{"compound": "Sr3HfAl2O9", "space_group": "P-3m1, No. 164", "system": "neutral missing Sr atom (V_Sr) (site 1 of 2), 45-atom cell, from the pure elements", "method": "SevenNet-l3i5 (machine-learned potential)", "formation energy [eV]": 8.5}
{"compound": "ScZrPtPd", "system": "(110) slab, about 9 Å thick", "method": "N12", "density of states within about 0.2 eV of the Fermi level [states/eV per atom]": 0.985}
{"compound": "ZrAuIn", "space_group": "P-62m", "system": "(10-10) surface, 18.7 Å film", "method": "r²SCAN", "density of states within about 0.2 eV of the Fermi level [states/eV per atom]": 0.603}
{"compound": "BaZnAlSi2", "space_group": "I-4m2", "system": "neutral Al vacancy, 25-atom cell, from the pure elements", "method": "optPBE-vdW", "remark": "doubtful: it includes the strain energy of another functional's geometry", "formation energy [eV]": -0.2}
{"compound": "Ta2Zn3O8", "space_group": "C2/c", "system": "substitutional boron impurity at the zinc site (site 2 of 2), 1 in 6", "method": "GGA-PBEsol", "substitution energy [eV]": 0.8}
{"compound": "ordered Ta0.5Nb0.5O2", "space_group": "I41, No. 80", "system": "neutral missing O atom (V_O) (site 2 of 4), 24-atom cell, from the pure elements", "method": "r2SCAN+rVV10", "formation energy [eV]": 5.9}
{"compound": "W2Pt3Pd", "space_group": "Pmm2", "system": "(110) surface, 4.5 Å film", "method": "vdW-DF2", "work function [eV]": 5.1}
{"compound": "fluorite-type PtSn2", "system": "Al-on-Sn substitution (Al_Sn), 1 in 16", "method": "r2SCAN+SOC", "density of states within about 0.4 eV of the Fermi level [states/eV per atom]": 0.305}
{"compound": "SrV2P4O14", "space_group": "P-1, No. 2", "system": "N-on-P substitution (N_P) (site 1 of 2), 1 in 8", "method": "GGA-PBEsol", "substitution energy [eV]": 8.1}
{"compound": "Ti3Fe2Pd", "space_group": "P4/mmm, No. 123", "method": "GGA-PBEsol", "lowest optical phonon at the zone centre (negative if imaginary) [cm⁻¹]": 73.38}
{"compound": "AgTl2CrCl6 (0 1 0)", "space_group": "C2/m, No. 12", "system": "6.9 Å film", "method": "HISS", "net magnetic moment [μB per atom]": 0.3}
{"compound": "Na3Mg2BiO6", "space_group": "C2/m, No. 12", "system": "neutral Bi-on-Mg antisite defect (Bi_Mg), 36-atom cell, from the pure elements", "method": "HSE", "remark": "doubtful: it includes the strain energy of another functional's geometry", "formation energy [eV]": 6.0}
{"compound": "Hf2ZrTiSe8", "space_group": "C2/m, No. 12", "system": "vanadium-on-Hf substitution, 1 in 8", "method": "r2SCAN+D3(BJ)", "lattice constant a [Å]": 12.20, "lattice constant b [Å]": 7.396, "lattice constant c [Å]": 8.831, "mean distance from the doped site to its 6 nearest neighbours [Å]": 2.581, "change in volume per atom [%]": -1.802}
{"compound": "V5Cr4Zn", "space_group": "P4/mmm, No. 123", "method": "optPBE-vdW", "calculated band gap [eV]": 0.0}
{"compound": "MgHg2ZnTe4", "space_group": "R3m, No. 160", "system": "Bi-on-Te substitution (Bi_Te) (next to 3 Hg and 1 Zn), 1 in 16", "method": "r2SCAN+D3(BJ)-ATM", "remark": "doubtful: the moment doesn't fit the electron count, so bands are partly filled on this k-mesh", "net spin moment of the cell [μB]": 0.556, "largest spin moment on one atom [μB]": 0.105}
{"compound": "Nb5Ru6Pd (0 0 1)", "space_group": "Immm, No. 71", "system": "6.4 Å film", "method": "HSE", "remark": "doubtful: it includes the strain energy of another functional's geometry", "surface energy [J/m²]": 2.9}